crystal; symmetry; case; theory; remark; result
zinc-blende BP; F-43m; Zr on B's site, charge +1, Zr relaxed off the site, no free-carrier scattering, 1e20 defects/cm³; r2SCAN + T-matrix and Boltzmann transport; this method missed its lab check on dopants that give free carriers; "mean inverse phonon lifetime at 1.5 THz from the defect mass difference alone 0.27 ns⁻¹; mean inverse phonon lifetime at 2 THz from the defect mass difference alone 0.98 ns⁻¹; mean inverse phonon lifetime at 3 THz from the defect mass difference alone 8.0 ns⁻¹; mean inverse phonon lifetime at 4 THz from the defect mass difference alone 66 ns⁻¹; mean inverse phonon lifetime at 6 THz from the defect mass difference alone 200 ns⁻¹; mean inverse phonon lifetime at 8 THz from the defect mass difference alone 81 ns⁻¹"
bilayer of a-Al2O3 on top of a-InGaZn4O7; -; "Zn atom (bonded to 4 O at 1.92 to 2.15 Å; 6.9 Å into the amorphous InGaZn4O7 from the interface) in a stack"; hybrid DFT (HSE06); one small model of the interface; ground-state intrinsic atomic orbital (IAO) charge on the zinc atom 1.47 e
reaction Ti(CH3CH(CH3)O)4* → Ti(CH3CH(CH3)O)3(CH3C(CH3)O)* + H* on Al-terminated Al3Ti(110); -; -; harmonic transition-state theory on RPBE//rev-vdW-DF2; -; "log10 kf(200 °C) in s⁻¹ -3.9; log10 kf(300 °C) in s⁻¹ -0.9; log10 kf(400 °C) in s⁻¹ 1.3; reactive sticking coefficient at 300 °C (log10) -21.9"
first transition state in the aqueous cleavage of the Si-O bond of SiH(OSiH3)2-OSiH3 (a cluster model of hydrogen silsesquioxane) by water; -; "3 further explicit waters, in pure water, associative path; at this point: Si-O forms"; ωB97M-V/SMD//B3LYP-D4; -; "Wiberg bond order between the central Si and the leaving O 0.68; partial charge on the central Si from IAO population analysis 1.63 e; IAO partial charge of the leaving oxygen atom -1.00 e; Wiberg bond order of the Si–O bond being formed 0.24"